At the PBEsol on rescaled r2SCAN geometries level, a suspended 0.43 nm diameter [100]-oriented nanowire of RhSi (space group Pnma) (6 atoms per repeat, as Rh3Si3, 300 K, current along the wire) (remark: not checked against measurements; partly reconstructed from the ideal cut) shows a Sharvin conductance at a Fermi-level offset of -0.2 eV of 0.971 G₀, a Sharvin conductance at a Fermi-level offset of -0.1 eV of 0.998 G₀, a Sharvin conductance at a Fermi-level offset of +0.1 eV of 0.998 G₀ and a Sharvin conductance at a Fermi-level offset of +0.2 eV of 0.914 G₀. At the r2SCAN meta-GGA level, a suspended 1.46 nm diameter [110]-oriented nanowire of NiAl (space group Pm-3m) (58 atoms per repeat, as Al29Ni29, 300 K, current along the wire) (remark: not checked against measurements; a slightly lower magnetic state may exist) shows a Sharvin conductance at a Fermi-level offset of -0.2 eV of 12.8 G₀, a Sharvin conductance at a Fermi-level offset of -0.1 eV of 13.3 G₀, a Sharvin conductance at a Fermi-level offset of +0.1 eV of 15.6 G₀ and a Sharvin conductance at a Fermi-level offset of +0.2 eV of 16.3 G₀. At the PBEsol on rescaled r2SCAN geometries level, a suspended 0.79 nm diameter [2-1-10]-oriented nanowire of VSi<sub>2</sub> (space group P6<sub>2</sub>22) (18 atoms per repeat, as V6Si12, 300 K, current along the wire) (remark: not checked against measurements; partly reconstructed from the ideal cut; functionals differ widely on its moments; very sensitive to the Fermi level) shows a Sharvin conductance at a Fermi-level offset of -0.2 eV of 4.29 G₀, a Sharvin conductance at a Fermi-level offset of -0.1 eV of 4.32 G₀, a Sharvin conductance at a Fermi-level offset of +0.1 eV of 2.56 G₀ and a Sharvin conductance at a Fermi-level offset of +0.2 eV of 1.50 G₀. According to DFT (PBEsol), a suspended 0.56 nm diameter [111]-oriented nanowire of Co (space group Fm-3m) (14 atoms per repeat, 300 K, current along the wire) (remark: not checked against measurements; a lower magnetic state may have been missed; very sensitive to the Fermi level) has a ballistic conductance G<sub>b</sub> of 1.93 G₀, a ballistic conductance per unit area of 0.616 ×10¹⁵ S/m², a ratio of ballistic conductance per cross-sectional area to that of the bulk of 0.377, a (σ/τ)/(σ/τ)_bulk at equal constant τ of 0.282 and a majority-spin fraction of the ballistic conductance of 40 %. At the PBEsol + non-self-consistent spin-orbit coupling on rescaled r2SCAN geometries level, a suspended 1.52 nm diameter [110]-oriented nanowire of Au (space group Fm-3m) (30 atoms per repeat, 300 K, current along the wire) (remark: not checked against measurements) shows a Sharvin conductance at a Fermi-level offset of -0.2 eV of 21.8 G₀, a Sharvin conductance at a Fermi-level offset of -0.1 eV of 21.3 G₀, a Sharvin conductance at a Fermi-level offset of +0.1 eV of 20.7 G₀ and a Sharvin conductance at a Fermi-level offset of +0.2 eV of 20.2 G₀. According to PBEsol + non-self-consistent spin-orbit coupling on rescaled r2SCAN geometries, a free-standing 0.62 nm diameter [100] nanowire of TaAs (space group I41md) (6 atoms per repeat, as Ta3As3, 300 K, current along the wire) (remark: not checked against measurements) has a ballistic conductance G<sub>b</sub> of 4.72 G₀, a ballistic conductance per unit area of 1.22 ×10¹⁵ S/m², a ratio of ballistic conductance per cross-sectional area to that of the bulk of 37.0 and a (σ/τ)/(σ/τ)_bulk at equal constant τ of 48.0. According to r2SCAN meta-GGA, a free-standing 0.63 nm diameter [001] nanowire of MoSi2 (space group I4/mmm) (18 atoms per repeat, as Mo6Si12, 300 K, current along the wire) (remark: not checked against measurements; another spin state competes) has a Sharvin conductance at a Fermi-level offset of -0.2 eV of 3.59 G₀, a Sharvin conductance at a Fermi-level offset of -0.1 eV of 4.48 G₀, a Sharvin conductance at a Fermi-level offset of +0.1 eV of 3.00 G₀ and a Sharvin conductance at a Fermi-level offset of +0.2 eV of 2.53 G₀. According to r2SCAN meta-GGA, a suspended 1.21 nm diameter [100]-oriented nanowire of CoSi (space group P2<sub>1</sub>3) (48 atoms per repeat, as Co24Si24, 300 K, current along the wire) (remark: not checked against measurements; magnetic here, unlike the bulk, perhaps spuriously; functionals differ widely on its moments; the k-mesh may miscount a channel) has a ballistic conductance G<sub>b</sub> of 1.66 G₀, a ballistic conductance per unit area of 0.112 ×10¹⁵ S/m², a ratio of ballistic conductance per cross-sectional area to that of the bulk of 1.70, a (σ/τ)/(σ/τ)_bulk at equal constant τ of 0.856 and a majority-spin fraction of the ballistic conductance of 41 %. According to RPBE on rescaled r2SCAN geometries, a free-standing 0.78 nm diameter [110] nanowire of NbP (space group I41md) (14 atoms per repeat, as Nb7P7, 300 K, current along the wire) (remark: not checked against measurements) has a ballistic conductance G<sub>b</sub> of 3.12 G₀, a ballistic conductance per unit area of 0.503 ×10¹⁵ S/m², a ratio of ballistic conductance per cross-sectional area to that of the bulk of 7.35, a (σ/τ)/(σ/τ)_bulk at equal constant τ of 5.76 and a majority-spin fraction of the ballistic conductance of 34 %. At the r2SCAN meta-GGA level, a suspended 0.62 nm diameter [100]-oriented nanowire of W (space group Im-3m) (6 atoms per repeat, 300 K, current along the wire) (remark: not checked against measurements; very sensitive to the Fermi level) shows a Sharvin conductance at a Fermi-level offset of -0.2 eV of 9.15 G₀, a Sharvin conductance at a Fermi-level offset of -0.1 eV of 8.02 G₀, a Sharvin conductance at a Fermi-level offset of +0.1 eV of 1.77 G₀ and a Sharvin conductance at a Fermi-level offset of +0.2 eV of 1.95 G₀. At the PBEsol on rescaled r2SCAN geometries level, a free-standing 0.8 nm diameter [110] nanowire of NbAs (space group I41md) (14 atoms per repeat, as Nb7As7, 300 K, current along the wire) (remark: not checked against measurements; partly reconstructed from the ideal cut) shows a ballistic conductance G<sub>b</sub> of 2.17 G₀, a ballistic conductance per unit area of 0.338 ×10¹⁵ S/m², a ratio of ballistic conductance per cross-sectional area to that of the bulk of 5.49 and a (σ/τ)/(σ/τ)_bulk at equal constant τ of 3.56. According to RPBE on rescaled r2SCAN geometries, a suspended 1.34 nm diameter [110]-oriented nanowire of NiSi<sub>2</sub> (space group Fm-3m) (41 atoms per repeat, as Ni14Si27, 300 K, current along the wire) (remark: not checked against measurements) has a ballistic conductance G<sub>b</sub> of 7.60 G₀, a ballistic conductance per unit area of 0.406 ×10¹⁵ S/m², a ratio of ballistic conductance per cross-sectional area to that of the bulk of 0.683 and a (σ/τ)/(σ/τ)_bulk at equal constant τ of 0.700. At the RPBE on rescaled r2SCAN geometries level, a suspended 0.8 nm diameter [110]-oriented nanowire of IrAl (space group Pm-3m) (16 atoms per repeat, as Al8Ir8, 300 K, current along the wire) (remark: not checked against measurements) shows a Sharvin conductance at a Fermi-level offset of -0.2 eV of 4.02 G₀, a Sharvin conductance at a Fermi-level offset of -0.1 eV of 4.01 G₀, a Sharvin conductance at a Fermi-level offset of +0.1 eV of 5.05 G₀ and a Sharvin conductance at a Fermi-level offset of +0.2 eV of 6.38 G₀. According to r2SCAN meta-GGA, a suspended 0.48 nm diameter [100]-oriented nanowire of RhAl (space group Pm-3m) (4 atoms per repeat, as Al2Rh2, 300 K, current along the wire) (remark: not checked against measurements; magnetic here, unlike the bulk, perhaps spuriously) has a Sharvin conductance at a Fermi-level offset of -0.2 eV of 1.99 G₀, a Sharvin conductance at a Fermi-level offset of -0.1 eV of 2.00 G₀, a Sharvin conductance at a Fermi-level offset of +0.1 eV of 2.00 G₀ and a Sharvin conductance at a Fermi-level offset of +0.2 eV of 1.99 G₀. According to RPBE on rescaled r2SCAN geometries, a suspended 0.44 nm diameter [0001]-oriented nanowire of TaN (space group P-6m2) (4 atoms per repeat, as Ta2N2, 300 K, current along the wire) (remark: not checked against measurements) has a Sharvin conductance at a Fermi-level offset of -0.2 eV of 1.70 G₀, a Sharvin conductance at a Fermi-level offset of -0.1 eV of 1.70 G₀, a Sharvin conductance at a Fermi-level offset of +0.1 eV of 1.87 G₀ and a Sharvin conductance at a Fermi-level offset of +0.2 eV of 1.69 G₀. According to r2SCAN meta-GGA, a suspended 0.61 nm diameter [10-10]-oriented nanowire of Ru (space group P6<sub>3</sub>/mmc) (10 atoms per repeat, 300 K, current along the wire) (remark: not checked against measurements; magnetic here, unlike the bulk, perhaps spuriously; functionals differ widely on its moments) has a ballistic conductance G<sub>b</sub> of 3.92 G₀, a ballistic conductance per unit area of 1.05 ×10¹⁵ S/m², a ratio of ballistic conductance per cross-sectional area to that of the bulk of 0.748, a (σ/τ)/(σ/τ)_bulk at equal constant τ of 0.370 and a majority-spin fraction of the ballistic conductance of 73 %. At the PBEsol on rescaled r2SCAN geometries level, a suspended 1 nm diameter [0001]-oriented nanowire of Os (space group P6<sub>3</sub>/mmc) (24 atoms per repeat, 300 K, current along the wire) (remark: not checked against measurements; functionals differ widely on its moments) shows a ballistic conductance G<sub>b</sub> of 10.4 G₀, a ballistic conductance per unit area of 1.04 ×10¹⁵ S/m², a ratio of ballistic conductance per cross-sectional area to that of the bulk of 0.720 and a (σ/τ)/(σ/τ)_bulk at equal constant τ of 0.273. According to RPBE on rescaled r2SCAN geometries, a suspended 1.68 nm diameter [100]-oriented nanowire of Ir (space group Fm-3m) (60 atoms per repeat, 300 K, current along the wire) (remark: not checked against measurements; the k-mesh may miscount a channel) has a ballistic conductance G<sub>b</sub> of 23.2 G₀, a ballistic conductance per unit area of 0.794 ×10¹⁵ S/m², a ratio of ballistic conductance per cross-sectional area to that of the bulk of 0.395 and a (σ/τ)/(σ/τ)_bulk at equal constant τ of 0.190. At the PBEsol on rescaled r2SCAN geometries level, a suspended 0.77 nm diameter [110]-oriented nanowire of TaP (space group I4<sub>1</sub>md) (14 atoms per repeat, as Ta7P7, 300 K, current along the wire) (remark: not checked against measurements; partly reconstructed from the ideal cut) shows a Sharvin conductance at a Fermi-level offset of -0.2 eV of 2.21 G₀, a Sharvin conductance at a Fermi-level offset of -0.1 eV of 2.82 G₀, a Sharvin conductance at a Fermi-level offset of +0.1 eV of 2.01 G₀ and a Sharvin conductance at a Fermi-level offset of +0.2 eV of 2.09 G₀. At the PBEsol on rescaled r2SCAN geometries level, a suspended 0.58 nm diameter [100]-oriented nanowire of RuAl (space group Pm-3m) (6 atoms per repeat, as Al3Ru3, 300 K, current along the wire) (remark: not checked against measurements) shows a Sharvin conductance at a Fermi-level offset of -0.2 eV of 6.63 G₀, a Sharvin conductance at a Fermi-level offset of -0.1 eV of 6.05 G₀, a Sharvin conductance at a Fermi-level offset of +0.1 eV of 5.33 G₀ and a Sharvin conductance at a Fermi-level offset of +0.2 eV of 4.46 G₀. At the RPBE on rescaled r2SCAN geometries level, a suspended 1.33 nm diameter [0001]-oriented nanowire of WC (space group P-6m2) (38 atoms per repeat, as W19C19, 300 K, current along the wire) (remark: not checked against measurements; partly reconstructed from the ideal cut; functionals differ widely on its moments; the k-mesh may miscount a channel) shows a ballistic conductance G<sub>b</sub> of 11.2 G₀, a ballistic conductance per unit area of 0.610 ×10¹⁵ S/m², a ratio of ballistic conductance per cross-sectional area to that of the bulk of 2.67 and a (σ/τ)/(σ/τ)_bulk at equal constant τ of 1.75. At the RPBE on rescaled r2SCAN geometries level, a suspended 1.2 nm diameter [100]-oriented nanowire of CoSi<sub>2</sub> (space group Fm-3m) (48 atoms per repeat, as Co16Si32, 300 K, current along the wire) (remark: not checked against measurements; functionals differ widely on its moments; its moments gain little, and may vanish with more k-points) shows a Sharvin conductance at a Fermi-level offset of -0.2 eV of 5.57 G₀, a Sharvin conductance at a Fermi-level offset of -0.1 eV of 5.72 G₀, a Sharvin conductance at a Fermi-level offset of +0.1 eV of 5.35 G₀ and a Sharvin conductance at a Fermi-level offset of +0.2 eV of 7.50 G₀. According to RPBE on rescaled r2SCAN geometries, a suspended 0.95 nm diameter [100]-oriented nanowire of PtAl (space group P2<sub>1</sub>3) (24 atoms per repeat, as Al12Pt12, 300 K, current along the wire) (remark: not checked against measurements; very sensitive to the Fermi level) has a Sharvin conductance at a Fermi-level offset of -0.2 eV of 3.42 G₀, a Sharvin conductance at a Fermi-level offset of -0.1 eV of 1.91 G₀, a Sharvin conductance at a Fermi-level offset of +0.1 eV of 4.86 G₀ and a Sharvin conductance at a Fermi-level offset of +0.2 eV of 3.25 G₀. According to r2SCAN on rescaled PBEsol geometries, a free-standing 0.96 nm diameter [100] nanowire of CoAl (space group Pm-3m) (18 atoms per repeat, as Al9Co9, 300 K, current along the wire) (remark: not checked against measurements) has a ballistic conductance G<sub>b</sub> of 6.77 G₀, a ballistic conductance per unit area of 0.732 ×10¹⁵ S/m², a ratio of ballistic conductance per cross-sectional area to that of the bulk of 1.76, a (σ/τ)/(σ/τ)_bulk at equal constant τ of 1.48 and a majority-spin fraction of the ballistic conductance of 49 %. According to PBEsol on rescaled r2SCAN geometries, a suspended 0.76 nm diameter [110]-oriented nanowire of TiAl (space group P4/mmm) (indices of the four-atom cell, 8 atoms per repeat, as Al4Ti4, 300 K, current along the wire) (remark: not checked against measurements) has a ballistic conductance G<sub>b</sub> of 4.95 G₀, a ballistic conductance per unit area of 0.849 ×10¹⁵ S/m², a ratio of ballistic conductance per cross-sectional area to that of the bulk of 0.957, a (σ/τ)/(σ/τ)_bulk at equal constant τ of 0.728 and a majority-spin fraction of the ballistic conductance of 53 %. According to RPBE on rescaled r2SCAN geometries, a free-standing 0.83 nm diameter [110] nanowire of Nb (space group Im-3m) (14 atoms per repeat, 300 K, current along the wire) (remark: not checked against measurements; functionals differ widely on its moments) has a ballistic conductance G<sub>b</sub> of 6.15 G₀, a ballistic conductance per unit area of 0.862 ×10¹⁵ S/m², a ratio of ballistic conductance per cross-sectional area to that of the bulk of 0.470, a (σ/τ)/(σ/τ)_bulk at equal constant τ of 0.302 and a majority-spin fraction of the ballistic conductance of 47 %. At the RPBE on rescaled r2SCAN geometries level, a suspended 0.57 nm diameter [010]-oriented nanowire of PtSi (space group Pnma) (6 atoms per repeat, as Pt3Si3, 300 K, current along the wire) (remark: not checked against measurements; run without spin, though it may be magnetic) shows a Sharvin conductance at a Fermi-level offset of -0.2 eV of 3.28 G₀, a Sharvin conductance at a Fermi-level offset of -0.1 eV of 3.07 G₀, a Sharvin conductance at a Fermi-level offset of +0.1 eV of 2.18 G₀ and a Sharvin conductance at a Fermi-level offset of +0.2 eV of 1.56 G₀. At the r2SCAN meta-GGA level, a suspended 0.56 nm diameter [111]-oriented nanowire of Ag (space group Fm-3m) (10 atoms per repeat, 300 K, current along the wire) (remark: not checked against measurements; partly reconstructed from the ideal cut) shows a ballistic conductance G<sub>b</sub> of 3.00 G₀, a ballistic conductance per unit area of 0.955 ×10¹⁵ S/m², a ratio of ballistic conductance per cross-sectional area to that of the bulk of 1.10 and a (σ/τ)/(σ/τ)_bulk at equal constant τ of 0.985. According to r2SCAN meta-GGA, a suspended 0.55 nm diameter [100]-oriented nanowire of Mo<sub>3</sub>Si (space group Pm-3n) (8 atoms per repeat, as Mo6Si2, 300 K, current along the wire) (remark: not checked against measurements; magnetic here, unlike the bulk, perhaps spuriously) has a Sharvin conductance at a Fermi-level offset of -0.2 eV of 2.76 G₀, a Sharvin conductance at a Fermi-level offset of -0.1 eV of 2.46 G₀, a Sharvin conductance at a Fermi-level offset of +0.1 eV of 1.29 G₀ and a Sharvin conductance at a Fermi-level offset of +0.2 eV of 2.23 G₀. At the r2SCAN meta-GGA level, a suspended 1.27 nm diameter [110]-oriented nanowire of Mo (space group Im-3m) (36 atoms per repeat, 300 K, current along the wire) (remark: not checked against measurements; the k-mesh may miscount a channel) shows a ballistic conductance G<sub>b</sub> of 13.3 G₀, a ballistic conductance per unit area of 0.814 ×10¹⁵ S/m², a ratio of ballistic conductance per cross-sectional area to that of the bulk of 0.708 and a (σ/τ)/(σ/τ)_bulk at equal constant τ of 0.263. According to DFT (PBEsol), a suspended 1.95 nm diameter [110]-oriented nanowire of Pt (space group Fm-3m) (55 atoms per repeat, 300 K, current along the wire) (remark: not checked against measurements; the k-mesh may miscount a channel) has a Sharvin conductance at a Fermi-level offset of -0.2 eV of 52.6 G₀, a Sharvin conductance at a Fermi-level offset of -0.1 eV of 53.5 G₀, a Sharvin conductance at a Fermi-level offset of +0.1 eV of 45.4 G₀ and a Sharvin conductance at a Fermi-level offset of +0.2 eV of 43.0 G₀. According to PBEsol + non-self-consistent spin-orbit coupling on rescaled r2SCAN geometries, a free-standing 0.76 nm diameter [0001] nanowire of MoP (space group P-6m2) (10 atoms per repeat, as Mo5P5, 300 K, current along the wire) (remark: not checked against measurements; functionals differ widely on its moments; run without spin, though it may be magnetic) has a ballistic conductance G<sub>b</sub> of 3.62 G₀, a ballistic conductance per unit area of 0.627 ×10¹⁵ S/m², a ratio of ballistic conductance per cross-sectional area to that of the bulk of 0.828 and a (σ/τ)/(σ/τ)_bulk at equal constant τ of 0.518.